Computed values

## triclinic InSn₅ (P-1)
r²SCAN results
mean net atomic charge of In from Bader analysis: 0.13 e
mean net atomic charge of Sn from Bader analysis: -0.03 e

## tetragonal trinickel silicide (I4/mmm)
r²SCAN results
formation energy per atom: -0.39 eV per atom
measured: Ni3Si (β', cubic, Pm-3m): formation enthalpy = -35.5 kcal/mol

## cubic Co₅MnSe₈ (F-43m)
r²SCAN results
conduction-band density-of-states effective mass: 1.7 m0
CB effective density of states at 300 K: 5.5e+19 per cm³
splitting between the lowest CB and the next like-spin CB: 0.04 eV
energy separation to the opposite-spin conduction band minimum: 0.30 eV
m_h*: 0.98 m0
hole DOS effective mass: 5.4 m0

## monoclinic Ag₂GaSe₂S (Cc)
r²SCAN results
Ag 4d orbital occupancy per atom: 9.7
centre of gravity of the occupied Ag 4d states with respect to the Fermi energy: -3.52 eV
Ga 4s orbital occupancy per atom: 1.0
centre of gravity of the occupied Ga 4s states with respect to the Fermi energy: -7.55 eV
Ga 4p orbital occupancy per atom: 1.7
Se 4p orbital occupancy per atom: 4.6

## monoclinic Hf₄Ir₂In₅ (P2/m)
r²SCAN results
intraband plasma frequency: 3.64 eV
Fermi-surface rms average of v_F: 5.53 ×10⁵ m/s
ρλ: 21.8 ×10⁻¹⁶ Ω m²
smallest intraband plasma frequency: 2.21 eV
Drude plasma energy (maximum over directions): 4.79 eV
product of resistivity and electron mean free path along the most favourable axis: 13.0 ×10⁻¹⁶ Ω m²

## NiGaTe2 (I-42d)
r2SCAN+rVV10 results
⟨V_Bader⟩(Ni): 16.2 Å3
⟨V_Bader⟩(Ga): 18.7 Å3
⟨V_Bader⟩(Te): 33.9 Å3

## CsTl6Bi2 (P4/mmm)
r2SCAN+rVV10 results
width of the energy range where the principal components of Re ε differ in sign: 0.00 eV
absorptive part ε_2 of the interband dielectric function averaged from 800 to 2500 nm: 31

## cubic Ca₃Co₄P₄ (I-43m)
r²SCAN results
J_s: 0.14 T
spin polarization P at the Fermi energy: 86 %

## Tl2FeBr2F2 (C2/m)
r2SCAN+U+rVV10 results
effective mass of electrons in the layer plane: 0.49 m0
conduction-band density-of-states effective mass: 0.55 m0
CB effective density of states at 300 K: 1e+19 per cm³
splitting between the lowest CB and the next like-spin CB: 0.11 eV
m_h*: 13 m0
in-plane hole effective mass m*_h,∥: 8.6 m0

## rhombohedral SrNi₂Zn (R-3m)
r²SCAN results
imaginary part of the dielectric constant due to interband transitions at 3 eV: 7.6
imaginary part of the dielectric constant due to interband transitions at 5 eV: 2.4

## monoclinic C₁₁H₁₆Ag₄I₄N₄ (P2/c)
r2SCAN+rVV10 results
electron band mass: 1.20 m0

## orthorhombic TaMo₃Se₂S₆ (Pmm2)
r2SCAN+rVV10 results
unscreened Drude plasma energy: 1.66 eV
minimum unscreened plasma energy over polarizations: 1.04 eV
lowest plasmon energy ħω_pl: 22.05 eV
threshold photon energy ħω_ib for interband absorption: 0.44 eV
total solar absorptance of an opaque surface: 66 %
T_vis of a 10 nm film: 40 %